1. monoclinic K3Sb2 (space group C2/c): r2SCAN+rVV10 Im ε_inter at ħω = 3 eV 6.4, Im ε_inter at ħω = 5 eV 4.9
2. hexagonal ZrMg14Ca (space group P-6m2): DFT (r2SCAN) Im ε_inter at ħω = 0.5 eV 159, Im ε_inter at ħω = 0.75 eV 77, Im ε_inter at ħω = 1 eV 54, Im ε_inter at ħω = 1.25 eV 41, Im ε_inter at ħω = 1.5 eV 32, Im ε_inter at ħω = 2 eV 17
3. monoclinic SnNi2La2 (space group C2/c): DFT (r2SCAN) Im ε_inter at ħω = 3 eV 14, Im ε_inter at ħω = 5 eV 7.5
4. cubic AlBi12O20 (space group I23): DFT (r2SCAN) Im ε_inter at ħω = 3 eV 0.15, Im ε_inter at ħω = 5 eV 7.6
5. BaSrCa4 (space group F-43m): DFT (r2SCAN) Im ε_inter at ħω = 0.5 eV 49, Im ε_inter at ħω = 0.75 eV 67, Im ε_inter at ħω = 1 eV 37, Im ε_inter at ħω = 1.25 eV 19, Im ε_inter at ħω = 1.5 eV 13, Im ε_inter at ħω = 2 eV 5.8
6. BaIn6Bi4 (space group P-6m2): r2SCAN+rVV10 Im ε_inter at ħω = 0.5 eV 87, Im ε_inter at ħω = 0.75 eV 56, Im ε_inter at ħω = 1 eV 51, Im ε_inter at ħω = 1.25 eV 41, Im ε_inter at ħω = 1.5 eV 37, Im ε_inter at ħω = 2 eV 35
7. tetragonal CeB2C2 (space group P4/mbm): DFT (r2SCAN) Im ε_inter at ħω = 0.5 eV 45, Im ε_inter at ħω = 0.75 eV 17, Im ε_inter at ħω = 1 eV 12, Im ε_inter at ħω = 1.25 eV 11, Im ε_inter at ħω = 1.5 eV 9.7, Im ε_inter at ħω = 2 eV 6.6
8. Mo3PtN (space group Pm-3m): DFT (r2SCAN) Im ε_inter at ħω = 0.5 eV 112, Im ε_inter at ħω = 0.75 eV 59, Im ε_inter at ħω = 1 eV 45, Im ε_inter at ħω = 1.25 eV 36, Im ε_inter at ħω = 1.5 eV 35, Im ε_inter at ħω = 2 eV 20
9. LiMgPtSb (space group F-43m): DFT (r2SCAN) Im ε_inter at ħω = 0.5 eV 28, Im ε_inter at ħω = 0.75 eV 15, Im ε_inter at ħω = 1 eV 11, Im ε_inter at ħω = 1.25 eV 11, Im ε_inter at ħω = 1.5 eV 14, Im ε_inter at ħω = 2 eV 15
10. orthorhombic Au5AgSr6 (space group Cmmm): DFT (r2SCAN) Im ε_inter at ħω = 3 eV 5.9, Im ε_inter at ħω = 5 eV 4.4
11. C15 uranium dialuminide: DFT (r2SCAN) Im ε_inter at ħω = 0.5 eV 83, Im ε_inter at ħω = 0.75 eV 68, Im ε_inter at ħω = 1 eV 53, Im ε_inter at ħω = 1.25 eV 41, Im ε_inter at ħω = 1.5 eV 30, Im ε_inter at ħω = 2 eV 25
12. Sr2Pd4GeP3 (space group P-4m2): DFT (r2SCAN) Im ε_inter at ħω = 0.5 eV 64, Im ε_inter at ħω = 0.75 eV 38, Im ε_inter at ħω = 1 eV 28, Im ε_inter at ħω = 1.25 eV 23, Im ε_inter at ħω = 1.5 eV 17, Im ε_inter at ħω = 2 eV 9.4